## nitrided Ge(001)/GeO2 stack, model's 10 Ge atoms bonded to three O and one N in the amorphous GeO2 in a stack
PBEsol on HSE06 geometries results
remark: atoms' shifts narrowly missed their lab check; one small model of the interface; includes this model's interface dipole
average initial-state Ge 2p core-level binding energy shift with respect to the mean line position within the germanium: 0.24 eV
minimum initial-state Ge 2p core-level shift relative to the mean line inside the Ge: 0.01 eV
maximum initial-state contribution to the Ge 2p binding-energy shift relative to the average line in the Ge interior: 0.59 eV

## SiO2 on Si0.75Ge0.25(110) strained to Si, model's 2 Ge atoms bonded to two Ge and two Si in the Si0.75Ge0.25 in a stack
PBEsol on HSE06 geometries results
remark: atoms' shifts narrowly missed their lab check; one small model of the interface
mean initial-state ΔBE(Ge 2p) relative to the Si0.75Ge0.25 interior average: 0.03 eV
minimum initial-state Ge 2p core-level shift relative to the mean line inside the Si0.75Ge0.25: 0.01 eV
Ge 2p core-level BE shift (initial state, highest value, relative to the mean inside the Si0.75Ge0.25): 0.05 eV

## SiO2 on (001)-oriented Ge, model's 10 Ge atoms bonded to two Ge and two O in the Ge in a stack
PBEsol on HSE06 geometries results
remark: atoms' shifts narrowly missed their lab check; one small model of the interface
average initial-state Ge 2p core-level binding energy shift with respect to the mean line position within the germanium: 0.12 eV
minimum initial-state Ge 2p core-level shift relative to the mean line inside the Ge: -0.04 eV
maximum initial-state contribution to the Ge 2p binding-energy shift relative to the average line in the Ge interior: 0.36 eV